Simulation summary

orthorhombic Ta3As5 (Cmcm) by GGA-PBEsol → density 10.30 g/cm³, mean distance to the nearest neighbour 2.549 Å, lattice constant a 5.059 Å, lattice constant b 11.06 Å, lattice constant c 10.57 Å, mean distance from the As site to its first shell of neighbours 2.604 Å
tetragonal Mg2ZnSeTe2 (I-4m2) by r²SCAN → density 4.209 g/cm³, mean distance to the nearest neighbour 2.631 Å, lattice constant a 4.372 Å, lattice constant c 18.50 Å, mean distance from the Mg site to its 4 nearest neighbours 2.687 Å
triclinic CuAl2SeTe3 (P1) by GGA-PBEsol → density 5.102 g/cm³, mean distance to the nearest neighbour 2.458 Å, lattice constant a 5.692 Å, lattice constant b 5.798 Å, lattice constant c 6.889 Å, mean distance from the Cu site to its 4 nearest neighbours 2.502 Å
TiZr2Mo (Fm-3m) by r²SCAN → density 7.010 g/cm³, mean distance to the nearest neighbour 2.928 Å, lattice constant a 6.762 Å, mean distance from the Zr site to its 8 nearest neighbours 2.928 Å
MgCa2Pt2 (Immm) by r²SCAN → density 7.476 g/cm³, mean distance to the nearest neighbour 2.819 Å, lattice constant a 4.284 Å, lattice constant b 5.854 Å, lattice constant c 8.762 Å, mean distance from the Ca site to its 11 nearest neighbours 3.233 Å
TaNbZnNi (P4mm) by r²SCAN → density 11.02 g/cm³, mean distance to the nearest neighbour 2.606 Å, lattice constant a 2.800 Å, lattice constant c 7.647 Å, mean distance from the Zn site to its 9 nearest neighbours 2.664 Å
cubic ScLaCuGa (F-43m) by r²SCAN → density 5.949 g/cm³, mean distance to the nearest neighbour 3.063 Å, lattice constant a 7.075 Å, mean distance from the Sc site to its 8 nearest neighbours 3.063 Å
tetragonal Hf3Ni2Ga (P4/mmm) by r²SCAN → density 12.08 g/cm³, mean distance to the nearest neighbour 2.750 Å, lattice constant a 3.073 Å, lattice constant c 10.52 Å, mean distance from the Hf site to its first shell of neighbours 2.929 Å
Na2CdZrO4 (I-4) by r²SCAN → density 4.039 g/cm³, mean distance to the nearest neighbour 2.086 Å, lattice constant a 5.163 Å, lattice constant c 9.673 Å, mean distance from the Na site to its 4 nearest neighbours 2.313 Å
Mg2Sn2Se3Te (Cm) by r²SCAN → density 5.227 g/cm³, mean distance to the nearest neighbour 2.798 Å, lattice constant a 13.72 Å, lattice constant b 4.137 Å, lattice constant c 7.390 Å, β of the conventional cell 99.84 °
monoclinic Sr9PN5 (Cm) by HSE → density 4.228 g/cm³, mean distance to the nearest neighbour 2.588 Å, lattice constant a 16.45 Å, lattice constant b 4.122 Å, lattice constant c 10.45 Å, β of the conventional cell 99.32 °
NbCo2 (Immm) by GGA-PBEsol → density 9.317 g/cm³, mean distance to the nearest neighbour 2.509 Å, mean distance from Co to its 12 nearest neighbours 2.603 Å